Calculated properties

With r2SCAN, we obtain for Ti₄CoGe in #124 an interband part of Im ε(ω) at a photon energy of 0.5 eV of 77, an interband part of Im ε(ω) at a photon energy of 0.75 eV of 49, an interband part of Im ε(ω) at a photon energy of 1 eV of 33, an interband part of Im ε(ω) at a photon energy of 1.25 eV of 31, an interband part of Im ε(ω) at a photon energy of 1.5 eV of 23 and an interband part of Im ε(ω) at a photon energy of 2 eV of 20.

Calculations on YPd6Zn6 in Immm with r2SCAN yield an intraband plasma frequency of 4.70 eV, an rms electron group velocity at EF of 5.77 ×10⁵ m/s, a resistivity–mean free path product (ρλ) of 14.0 ×10⁻¹⁶ Ω m², a lowest plasma frequency ωp of 4.37 eV, a largest principal plasma frequency of 5.12 eV and a ρ × λ (best axis) of 13.2 ×10⁻¹⁶ Ω m².

With r2SCAN, we obtain for La₂CoAg in #38 a net magnetic moment μ of 0.00 μB per atom.

With r2SCAN, we obtain for CrNiP in #189 an average Bader charge of Cr of 1.02 e, an average Bader charge of Ni of -0.05 e and an average Bader charge of P of -0.97 e.